DFT results

| crystal | case | method | remark | result |
|---|---|---|---|---|
| GaN(0001), with H on three in four of the top Ga atoms | recoil ejection of N from the surface, kick along the outward normal to the N atom, which has 4 N-Ga bonds to the surface and lies 2.31 Å below the highest atom, 1.05 nm² cell at 0 K, one trajectory after a recoil of 11.93 eV | r²SCAN molecular dynamics | - | height gained by the nitrogen atom after 50.73 fs 3.51 Å; height gained by the nitrogen atom after 67.12 fs 4.01 Å; height gained by the nitrogen atom after 87.45 fs 4.51 Å |
| rearranged form of amorphous Si3N4 with NH2 and NH | recoil ejection of N from the surface, kick along the outward normal to the N atom, which has 3 N-Si bonds to the surface and lies 2.80 Å below the highest atom, 1.16 nm² cell at 0 K, one trajectory after a recoil of 11.79 eV | r²SCAN molecular dynamics | a learned potential made the glass | height gained by the nitrogen atom after 74.35 fs 3.52 Å |